DFT results

When a Si atom (bonded to 1 F at 1.60 Å, 1 O at 1.65 Å and 2 Si at 2.31 to 2.33 Å; bonded to the added F; 0.8 Å into the Si from the interface) at a Si dangling bond (backed by two Si and one O) with added F (charge 0; 0.2 Å into the Si from the interface) in a stack of Al2O3 on Si(001) is calculated with r2SCAN ΔSCF on HSE06 geometries (remark: atoms' shifts narrowly missed their lab check; one small model of the interface; the frozen core made Si's shifts 12% too large in test molecules), the Si 2p XPS chemical shift from the mean binding energy inside the defect-free silicon is 1.88 eV.
We ran HSE06 ΔSCF on a Si atom (bonded to 2 O at 1.64 to 1.65 Å, 1 N at 1.70 Å and 1 Si at 2.38 Å; 1.5 Å from the defect's centre; 0.4 Å into the amorphous SiO2 from the interface) at an O vacancy (charge -1; spin moment 1 μB; 0.4 Å into the amorphous SiO2 from the interface) in a stack of SiO2-covered Si3N4 (remark: atoms' shifts narrowly missed their lab check; one small model of the interface; the mean of any spin-split line; the carrier is trapped on other atoms nearby; the frozen core made Si's shifts 12% too large in test molecules) and found that its XPS binding-energy shift of Si 2p from the same atom's defect-free value is -1.46 eV.
We ran PBEsol ΔSCF on HSE06 geometries on a Si atom (bonded to 4 O at 1.58 to 1.62 Å; 3.8 Å from the defect's centre; 3.3 Å into the amorphous SiO2 from the other interface) at interstitial C (charge +2; 3.9 Å into the amorphous SiO2 from the interface) in a stack of SiO2 on 4H-SiC(11-20) (remark: atoms' shifts narrowly missed their lab check; one small model of the interface; includes a wider rearrangement of the stack; not converged with the cell's size; the frozen core made Si's shifts 12% too large in test molecules) and found that its XPS binding-energy shift of Si 2p from the same atom's defect-free value is 0.16 eV, its initial-state part of the defect-induced Si 2p BE shift (same atom, with vs. without the defect) is 0.16 eV and its contribution of final-state screening to the silicon 2p XPS shift compared with the same atom without the defect is 0.00 eV.
We ran r2SCAN ΔSCF on Si_Al–Ga_Al in corundum (Al2O3) (charge +1, atom: Si with 6 O at 1.75 to 1.88 Å, part of the defect) (remark: such values missed their lab check; the frozen core may make Si's shifts 10 to 20% too large) and found that its Si 2p core-level shift with respect to Si_Al in the +1 charge state is -0.06 eV, its initial-state term of ΔEB(Si 2p) (reference: Si on the Al site, defect charge +1) is -0.06 eV and its final-state screening term in ΔEB(Si 2p) relative to Si_Al(q = +1) is 0.00 eV.
We ran HSE06 ΔSCF on a Si atom (bonded to 3 O at 1.64 to 1.69 Å and 1 S at 2.00 Å; bonded to the added S; 3.1 Å into the amorphous SiO2 from the interface) at a Si dangling bond (backed by three O) with added S (charge -1; 2.9 Å into the amorphous SiO2 from the interface) in a stack of SiO2-on-silicon system with (001) substrate orientation (remark: atoms' shifts narrowly missed their lab check; one small model of the interface; the frozen core made Si's shifts 12% too large in test molecules) and found that its XPS binding-energy shift of Si 2p from the same atom's defect-free value is -1.54 eV.
When a Si atom (bonded to 4 Si at 2.34 to 2.60 Å; 2.1 Å from the defect's centre; 7.7 Å into the Si0.5Ge0.5 from the other interface) at a Ge vacancy (charge -2; 7.8 Å into the Si0.5Ge0.5 from the interface) in a stack of fully strained Si0.5Ge0.5 on Si(001) is calculated with PBEsol ΔSCF on HSE06 geometries (remark: atoms' shifts narrowly missed their lab check; one small model of the interface; the frozen core made Si's shifts 12% too large in test molecules), the Si 2p BE shift (reference: mean line position inside defect-free Si0.5Ge0.5) is -0.66 eV, the initial-state component of the Si 2p binding-energy shift, referenced to the average peak position inside the pristine Si0.5Ge0.5 is -0.53 eV and the screening contribution to the Si 2p core-level shift, referenced to the average inside the Si0.5Ge0.5 without the defect is -0.13 eV.
We ran HSE06 ΔSCF on a Si atom (bonded to 3 O at 1.62 to 1.64 Å and 1 Si at 2.41 Å; 1.2 Å from the defect's centre; 4.0 Å into the amorphous SiO2 from the interface) at an O vacancy (charge 0; 3.4 Å into the amorphous SiO2 from the interface) in a stack of SiO2 on Si0.75Ge0.25(110) pseudomorphic to Si (remark: atoms' shifts narrowly missed their lab check; one small model of the interface; the frozen core made Si's shifts 12% too large in test molecules; includes this model's interface dipole) and found that its Si 2p BE shift (reference: mean line position inside defect-free Si0.75Ge0.25) is 3.31 eV.
When Si on Ga's site next to Zn on Ga's site in zinc-blende GaAs [F-43m] (charge 0, atom: Si with 4 As at 2.37 to 2.40 Å, part of the defect) is calculated with HSE06 ΔSCF on r2SCAN geometries (remark: such values missed their lab check; one k-point can split like atoms by about 0.3 eV; the frozen core may make Si's shifts 10 to 20% too large), the Si 2p core-level shift with respect to Si_Ga in the +1 charge state is -0.28 eV.